Calculated properties

[r2SCAN] Cu2Be (Fd-3m): elastic shear modulus = 55 GPa, Young's modulus of elasticity = 146 GPa
[r2SCAN] Hg6Ti2VS6 (R-3) (remark: the magnetic order is undecided): maximum magnetic moment on an individual atom = 1.25 Bohr magnetons, μ_0M = 0.05 T, magnitude of the spin polarization at the Fermi level = 41 %, energy advantage of parallel spin alignment over the best alternative arrangement = 3 meV per magnetic atom
[r2SCAN] Y₂RuO₅ (P2₁/c): density ρ = 6.34 g/cm³, energy above the lowest-energy combination of other phases = 93 meV per atom, cohesive energy E_c = 6.41 eV/atom, D(E_F) = 0.20 per eV per atom
[r2SCAN] BaBe6Si2P2 (C2/m): net magnetic moment μ = 0.00 Bohr magnetons per atom
[r2SCANh] CaMgTe₂ (R3̄m): calculated E_g = 2.68 eV
[r2SCAN+rVV10] Fe₂AlSb (P3̄m1): atomic volume = 16.9 Å³/atom
[r2SCAN+U+rVV10] BiNi₂AlO₆ (P1̄): density ρ = 6.77 g/cm³, energy above the lowest-energy combination of other phases = 40 meV per atom
[r2SCAN] Ca3MgSn2 (Pmn21), no spin: atomic volume = 29.6 Å³/atom
[r2SCAN] MgIn2Ga (Amm2): formation energy per atom = -0.05 eV/atom
[r2SCAN] (1 0 0)-oriented CoPdCu₆ surface (Fm3̄m): γ_surf = 1.74 J m-2
[r2SCAN] W₆Co₆Si (R3̄m): net magnetic moment μ = 0.00 Bohr magnetons per atom
[r2SCAN] MnPdGe₂ (P2₁/m): formation energy per atom = -0.27 eV/atom
[r2SCAN] Cu₆Sn (R3̄m): density ρ = 8.89 g/cm³, energy above the lowest-energy combination of other phases = 118 meV per atom, cohesive energy E_c = 3.69 eV/atom, D(E_F) = 0.20 per eV per atom
[r2SCAN] KCuMoO₄(OH) (Pnma): atomic volume = 13.4 Å³/atom
[PBEsol] LaNi₂Rh₅B₂ (Cmmm) (remark: the magnetic order is undecided): net magnetic moment μ = 0.00 Bohr magnetons per atom
[r2SCAN] NbMo₂GaB₄ (Pmmm): elastic shear modulus = 113 GPa, Young's modulus of elasticity = 297 GPa
[HSE06] LiBe₄BN₄ (Pmmn): calculated E_g = 4.33 eV
[r2SCAN] Hf₂Se₃ (Cc): net magnetic moment μ = 0.00 Bohr magnetons per atom
[r2SCAN+rVV10] YMoSbO₇ (P1̄): calculated E_g = 2.68 eV
[r2SCAN] CrRu₃ (P6₃/mmc), without spin polarization: density ρ = 11.32 g/cm³, cohesive energy E_c = 5.50 eV/atom, D(E_F) = 1.048 per eV per atom
[r2SCAN+DMFT at 600 K with a fixed double counting] ThFe (Cmcm), double counting: fixed, bands: r2scan, kelvin: 600: proportion of states on the magnetic ions at the poorer edge of the DMFT band gap, defined as 0 if the gap is absent or set by a broad band = 0.00 %
[vdW-DF3-opt2] MgAl₂SbAsSe₄ (R3m): atomic volume = 25.5 Å³/atom
[r2SCAN] Ca₄SiO₂ (I4/mmm): atomic volume = 19.8 Å³/atom
[r2SCAN+rVV10] Mg2NiP2 (I4/mmm): net magnetic moment μ = 0.00 Bohr magnetons per atom